* aqueous [Ge(C2O4)(H2O)], distorted trigonal pyramidal, singlet, ligand bound by 2 carboxyl O; ligand, in any protonation state: oxalate: B3LYP-D4/C-PCM with no outer waters Ge–O_carboxyl bond distance 1.961 Å, Ge–O(water) bond distance 2.108 Å